Computed values

| crystal | symmetry | system | functional | remark | density of states within about 0.2 eV of the Fermi energy [states/eV per atom] |
|---|---|---|---|---|---|
| Se₄Sn₃ | No. 166 | sheet, 1-layer | r²SCAN+rVV10 | doubtful | 0.410 |
| NbO₄Ti | No. 109 | (110) slab, 7.1 Å slab | r2SCAN | - | 0.267 |